DFT results

the transition state for diffusion of Cl into the Si-terminated C49-TiSi2(021) surface (axes a < c < b, 1.2 Cl atoms/nm², between its most stable site on the surface and that up to 2.37 Å deep) was studied in rev-vdW-DF2 (remark: the real surface would probably be partly covered by its own adatoms; the saddle leads to a state with a displaced host atom), where its maximum host-atom displacement Δr_max equals 1.33 Å and its deformation energy E_def of the host lattice equals 3.97 eV. an adatom of fluorine on the RuAl(100) surface terminated by aluminum atoms (the most weakly bound atom of an adsorbed layer of 5.6 F atoms/nm² (4 per cell), with the others left on the surface, most stable site) was studied in rev-vdW-DF2 (remark: has an imaginary mode, so a lower structure may lie near), where its largest shift in a host atom's position caused by all fluorine atoms in the cell equals 0.19 Å and its host-lattice strain energy per cell due to all F atoms equals 0.57 eV.